Simulation summary

WC predicts that the (11-20) surface of MgHg3SeTe3 (R3m) (4.5 Å film) has an ionisation energy of 5.42 eV.
mBEEF predicts that neutral Al_Cu (7-fold site) in ScCu9Al2 (C2/m, monoclinic) (supercell of 36 atoms) has a mean density of states in a window of roughly ±0.4 eV centred on E_F of 0.428 states/eV per atom.
HSE12s gives neutral Ca_Ru in CaLa2RuO6 (P2_1/c, monoclinic) (supercell of 40 atoms) (remark: doubtful) a calculated largest energy gap near the Fermi level of 1.616 eV.
hybrid DFT (HSE06) predicts that a (11-20) slab of KLuO2 (P6_3/mmc, hexagonal) (5.0 Å thick layer) has a calculated direct band gap of 2.623 eV.
DFT (r2SCAN) predicts that RaFeTeO6 (P312, trigonal) has a length of lattice vector a of 5.106 Å and a unit-cell parameter c of 5.982 Å.
N12 predicts that a (010) slab of BaScAuS3 (P2_1/m, monoclinic) (9.8 Å thick layer) has an ionisation energy of 4.75 eV.
r²SCAN+SOC gives S_Se in FrAu3Se2 (P-3m1, trigonal) (on 1 of 12 sublattice sites) a calculated largest energy gap near the Fermi level of 2.211 eV and a calculated E_LUMO − E_HOMO of 2.211 eV.
DFT-PBEsol predicts that a (001) slab of Au2Ga5 (C2/c, monoclinic) (9.8 Å thick layer) has a workfunction of 4.29 eV.
DFT (r2SCAN) gives As_S (site 2 of 3) in Ag2GeSbS4 (Pmn2_1, orthorhombic) (on 1 of 16 sublattice sites) a length of lattice vector a of 9.639 Å, a unit-cell parameter b of 6.318 Å, a unit-cell parameter c of 6.072 Å, a mean dopant–neighbour distance over the 4 closest atoms of 2.550 Å and a volume change per atom of 2.391 %.
vdW-DF2 gives Ti2Ru4PtAl3 (R3m, rhombohedral) a mean density of states in a window of roughly ±0.2 eV centred on E_F of 0.368 states/eV per atom.
hybrid DFT (HSE06) predicts that the (100) surface of SrLa5Au6 (Cmmm) (7.9 Å film) has a workfunction of 2.79 eV.
DFT (r2SCAN) gives Mo_Cr in CrRh2Sb (I4/mmm, tetragonal) (on 1 of 8 sublattice sites) a mean density of states in a window of roughly ±0.4 eV centred on E_F of 0.551 states/eV per atom, a spin polarization ratio near the Fermi energy of 6.29 %, a net spin magnetisation per cell of 0.914 μ_B and a maximum site-projected spin moment of 3.535 μ_B.
SevenNet-0 (machine-learned potential) predicts that a (001) slab of NbNiSi (Pnma, orthorhombic) (10.5 Å thick layer) has an E_surf of 2.30 J/m2.
hybrid DFT (HSE06) gives a (11-20) slab of SrCa3Cu4 (P3m1, trigonal) (10.4 Å thick layer) a calculated E_g of 0.00 eV.
N12 gives scheelite-type ZrSiO4 an elastic constant C44 of 95.20 GPa, a Poisson's ratio ν_H in the Hill approximation of 0.301, a speed of sound (longitudinal, polycrystalline) of 8.673 km s⁻¹, a shear sound speed (polycrystalline) of 4.626 km s⁻¹ and an elastic-constant Debye temperature T_D of 723.6 K. Experiment gives ZrSiO4 (phase not stated) a Poisson's ratio of 0.25 (298 K). Experiment gives ZrSiO4 (zircon, metamict) a longitudinal speed of sound of 8.308 km/s (single crystal, 298 K, metamict (radiation-damaged), Hill average from single-crystal elastic constants, ultrasonic pulse), a transverse speed of sound of 4.479 km/s (single crystal, 298 K, metamict (radiation-damaged), Hill average from single-crystal elastic constants, ultrasonic pulse) and a Debye temperature of 607.5 K (single crystal, 298 K, from elastic constants, metamict (radiation-damaged), another sample, Hill average, ultrasonic pulse).
DFT-PBEsol gives a (11-20) slab of LiLuSTe (P3m1, trigonal) (12.2 Å thick layer) an E_vac − E_CBM of 3.24 eV.
DFT (r2SCAN) predicts that HfMn2O3 (P-62c, hexagonal) has a calculated E_g of 0.00 eV.
DFT-PBEsol gives Pb_Mg in MgLaCuGa2 (I-4m2, tetragonal) (on 1 of 5 sublattice sites) a ΔE_sub of 0.07 eV.
DFT-PBEsol predicts that Ga_Si (next to 10 Ni) in CoNi7Si2Ge2 (Pm, monoclinic) (on 1 of 4 sublattice sites) has a ΔE_sub of 0.62 eV.
DFT (r2SCAN) gives NaAgInGaTe4 (I-4, tetragonal) a directionally averaged hole effective mass (harmonic mean) of 0.289 m0 and a mixing energy relative to NaAgIn2Te4 and NaAgGa2Te4 in the I-42m structure of -1.931 meV atom⁻¹.
DD-PBE0 predicts that Zn2SiO5 (Imm2, orthorhombic) has a calculated largest energy gap near the Fermi level of 6.437 eV and a calculated E_LUMO − E_HOMO of 6.437 eV.
vdW-DF2 predicts that Hf_Sb in SbFeO2F2 (C2/c, monoclinic) (on 1 of 6 sublattice sites) (remark: doubtful: it includes the strain energy of another functional's geometry) has a ΔE_sub of -5.40 eV.
DFT (r2SCAN) predicts that Ag9Cu (P4/m, tetragonal) has a ΔH_f of 0.04 eV atom⁻¹.
hybrid DFT (HSE06) gives the (10-10) surface of Mg2Ga (R32) (7.7 Å film) a calculated E_g of 0.00 eV.
hybrid DFT (HSE06) predicts that YZrCu4Si4 (P4/mmm, tetragonal) has a ΔH_f of -0.55 eV atom⁻¹.
DFT (r2SCAN) predicts that La6TiNbBi10 (P-31m, trigonal) has a volume of 30.0 Å^3/atom.
SevenNet-l3i5 (machine-learned potential) gives a (100) slab of Ag2InBS4 (I-4, tetragonal) (11.1 Å thick layer) an E_surf of 0.46 J/m2.
hybrid DFT (HSE06) gives As2Se3 (C2/m, monoclinic) a calculated largest energy gap near the Fermi level of 1.138 eV and a calculated E_LUMO − E_HOMO of 1.138 eV. In the lab, As2Se3 (amorphous) shows an optical gap of 1.76 eV (298 K, Tauc gap).
DFT (r2SCAN) gives a (10-11) slab of V2WMo2 (R-3m, rhombohedral) (3.6 Å thick layer) a workfunction of 3.73 eV.
DFT (r2SCAN) predicts that Be_Ge in orthorhombic ZnGeN2 (on 1 of 8 sublattice sites) has a length of lattice vector a of 5.410 Å, a unit-cell parameter b of 6.366 Å, a unit-cell parameter c of 5.168 Å, a mean dopant–neighbour distance over the 4 closest atoms of 1.782 Å and a volume change per atom of -1.957 %.
DFT (r2SCAN) predicts that the (110) surface of SrSc4Ni5 (P4/mmm) (4.5 Å film) has a mean density of states in a window of roughly ±0.2 eV centred on E_F of 0.756 states/eV per atom.
DFT (r2SCAN) gives neutral Ca_Mg in CaMgLa2 (P4mm, tetragonal) (supercell of 32 atoms) a mean density of states in a window of roughly ±0.4 eV centred on E_F of 1.151 states/eV per atom.